{"formula": "interstitial O near the interface of HfSiO4 on Si(001)", "case": "0.8 Å into the Si from interface 2, the lower (001) face of Si against HfSiO4, bonded to 2 Si at charge 0, bonded to 1 Hf + 1 Si at charge -2", "xc": "r2SCAN meta-GGA", "remark": "one site in one model; shallow levels aren't counted", "stable charge across the gap of Si [e]": 0.00}
{"formula": "interstitial H near the Si(110)/SiO2 interface", "case": "on the a-SiO2 side, 3.0 Å from interface 2, bonds: 1 O at charge +1, 1 Si at charge -1", "xc": "HISS", "remark": "one site in one model; shallow levels aren't counted", "stable charge across the gap of Si [e]": 1}
{"formula": "O vacancy close to the Si(001)/Si2N2O interface", "case": "4.5 Å deep in the a-Si2N2O layer measured from interface 1, bonded to 2 Si", "xc": "TASK", "remark": "one site in one model; shallow levels aren't counted", "stable charge across the gap of Si [e]": 0.00}
{"formula": "interstitial O near the interfaces of the Si(001)/SiO2/ZrO2 stack", "case": "6.5 Å into the Si from interface 1, the upper (001) face of Si against SiO2, bonded to 2 Si at charge 0", "xc": "r2SCAN meta-GGA", "remark": "one site in one model; shallow levels aren't counted", "stable charge across the gap of Si [e]": 0.00}
{"formula": "P replacing Si near the interface of HfO2 on Si(001)", "case": "8.5 Å below the upper HfO2/Si(001) interface (interface 1), in the Si", "xc": "HISS", "remark": "one site in one model; shallow levels aren't counted", "stable charge across the gap of Si [e]": 1}
{"formula": "dangling bond on twofold Si-coordinated N with H added near the Si3N4/Si(001) interface", "case": "3.3 Å into the a-Si3N4 from interface 2", "xc": "r2SCAN meta-GGA", "remark": "one site in one model; shallow levels aren't counted; a lower structure may be missing", "stable charge across the gap of Si [e]": 0.00}
{"formula": "an O vacancy with added 2 H near the interface of Si4O5N2 on Si(001)", "case": "0.6 Å into the Si from interface 2", "xc": "HSE06 hybrid DFT", "remark": "one site in one model; shallow levels aren't counted; a nearby site is lower; a lower state of another sort isn't counted", "stable charge across the gap of Si [e]": 0.00}